Simulation summary

formula  space group  case  method  remark  result
aluminium nitride  P6₃mc, No. 186  (101̄0) cleavage through a layer of substitutional Be on Al sites, wurtzite structure, 1.62 Be per nm² or 1 per 4 primitive cells of the plane, neutral cell, cut between atomic planes 1.79 Å apart, with Al and N outermost on both sides  r²SCAN  on a k-mesh that may miss the band edges  calculated band gap (at a rigid opening of 0.25 Å) 1.16 eV; calculated band gap (at a rigid opening of 0.45 Å) 1.27 eV; calculated band gap (at a rigid opening of 0.65 Å) 1.33 eV; calculated band gap (at a rigid opening of 0.9 Å) 1.28 eV; calculated band gap (at a rigid opening of 1.4 Å) 1.11 eV; calculated band gap (at a rigid opening of 2.2 Å) 1.04 eV
aluminium oxide  R3̄c, No. 167  cleavage along a (011̄2) plane decorated with H interstitials, corundum-type structure, 8.2 H per nm² or 2 per primitive cell of the plane, neutral cell, cut between atomic planes 1.35 Å apart, with O outermost on both sides  r²SCAN  on a k-mesh that may miss the band edges  calculated band gap (at a rigid opening of 2.2 Å) 3.43 eV
carborundum  P6₃mc, No. 186  4H polytype, in uniaxial strain normal to (11-20), lateral lattice held  r²SCAN  on a k-mesh that may miss the band edges  calculated band gap (at 33% tensile strain) 0.00 eV
trisilicon tetranitride  P6₃/m, No. 176  β-Si3N4-type structure, in biaxial tension in (10-10), equal strains in the plane, free along its normal  r²SCAN  on a k-mesh that may miss the band edges  calculated band gap (at 0% biaxial strain) 4.99 eV; calculated band gap (at 0.8% biaxial strain) 4.83 eV; calculated band gap (at 2% biaxial strain) 4.58 eV; calculated band gap (at 4% biaxial strain) 4.18 eV; calculated band gap (at 6% biaxial strain) 3.79 eV; calculated band gap (at 8% biaxial strain) 3.30 eV
elemental silicon  Fd3̄m, No. 227  mode I cleavage on (210), cut between atomic planes 0.61 Å apart  r²SCAN  on a k-mesh that may miss the band edges  calculated band gap (at a rigid opening of 0.15 Å) 0.75 eV; calculated band gap (at a rigid opening of 0.3 Å) 0.67 eV; calculated band gap (at a rigid opening of 0.45 Å) 0.53 eV; calculated band gap (at a rigid opening of 0.6 Å) 0.36 eV; calculated band gap (at a rigid opening of 0.8 Å) 0.10 eV; calculated band gap (at a rigid opening of 1.05 Å) 0.00 eV
indium(III) phosphide  F4̄3m, No. 216  under a constant hydrostatic pressure of 8 GPa, in tension along [111], other stresses relaxed, stress and strain counted from the hydrostatic state  HSE06 on r2SCAN geometries  on a coarse k-mesh that may miss the band edges  band gap (at r2SCAN's highest stress) 0.00 eV
magnesia  Fm3̄m, No. 225  in tension along [100], other stresses relaxed  HSE06 on r2SCAN geometries  past the first instability in r2SCAN; on a coarse k-mesh that may miss the band edges  band gap (at r2SCAN's highest stress) 5.25 eV
gallia  C2/m, No. 12  β-gallia-type structure, axes b < c < a, β = 104°, in tension along [010], other stresses relaxed  r²SCAN  on a k-mesh that may miss the band edges; past the first instability in r2SCAN  calculated band gap (at 10% tensile strain) 2.45 eV; calculated band gap (at 12.5% tensile strain) 2.33 eV; calculated band gap (at 15% tensile strain) 2.22 eV; calculated band gap (at 17.5% tensile strain) 2.16 eV; calculated band gap (at 18.8% tensile strain) 2.14 eV; calculated band gap (at 20% tensile strain) 2.16 eV